First-principles data

Formula & Space group & Case & Functional & Remark & Result \\
\hline
BaAuSn & - & (11-20) film, about 12 Å thick, with Ge for the outermost Sn & DFT-HSE06 & - & computed band-gap energy 0.0 eV \\
Ga5AlPSb5 & P1 & arsenic replacing antimony (As_Sb) (site 5 of 5), site fraction 1/10 & DFT-HSE06 & - & computed width of the largest electronic gap close to E_F 0.502 eV; computed energy of the lowest unoccupied state relative to the highest occupied state 0.502 eV \\
La2Pd3NiGa2 & P3m1 & - & MS-PBEl & - & density of states within about 0.4 eV of the Fermi energy 0.576 states/eV per atom \\
NaCaNi4In4 & P-1 & - & GAM & - & mean atomic volume 22 A^3/atom \\
ordered Ga0.5Al0.5As & Pm & neutral vacancy on the arsenic sublattice (V_As) (site 6 of 6), vs. pure elements, 48 atoms/cell & r2SCAN+SOC & doubtful: it includes the strain energy of another functional's geometry & formation energy 4.0 eV \\
SrCuAs & P63/mmc & Zn substituting for Cu, 1 in 8 & r2SCAN+rVV10 & - & energy of substitution 0.5 eV \\
NiAuSn6 & R-3 & - & r2SCAN+rVV10 & - & density of states within about 0.2 eV of the Fermi energy 0.387 states/eV per atom \\
SrCa2Au3 & P4/mmm & (101) surface, 3.4 Å film & MS-B86bl & - & density of states within about 0.2 eV of the Fermi energy 0.660 states/eV per atom \\
ruthenium dioxide & Pa-3 & - & AM05 & - & density of states within about 0.4 eV of the Fermi energy 0.555 states/eV per atom \\
niobium & P63/mmc & substitutional vanadium atom (16-fold site), site fraction 1/36 & optB88-vdW & - & density of states within about 0.4 eV of the Fermi energy 0.912 states/eV per atom \\
HfTa2V3C6 & P4mm & - & DFT-PBEsol & - & density of states within about 0.4 eV of the Fermi energy 0.474 states/eV per atom \\
TiNbCSn & P-3m1 & neutral vacancy on the niobium sublattice (V_Nb), vs. pure elements, 32 atoms/cell & SevenNet-0 (machine-learned potential) & - & formation energy 2.7 eV \\
Ge2Bi2STe4 & R3m & neutral S-on-Te antisite (next to 3 Bi), 36-atom cell, from the pure elements & SevenNet-l3i5 (machine-learned potential) & doubtful: it includes the strain energy of another functional's geometry & formation energy -0.2 eV \\
VGeSb & P4/nmm & - & HSEsol & - & density of states within about 0.2 eV of the Fermi energy 0.164 states/eV per atom \\
Ag2TcI6 & R-3 & - & optB88-vdW & - & density of states within about 0.4 eV of the Fermi energy 0.854 states/eV per atom \\
ordered BaS0.25Se0.75 & Pmmm & tellurium replacing selenium (Te_Se) (site 1 of 2), with 8.33% tellurium & MN12-SX & - & computed width of the largest electronic gap close to E_F 2.578 eV; computed energy of the lowest unoccupied state relative to the highest occupied state 2.578 eV \\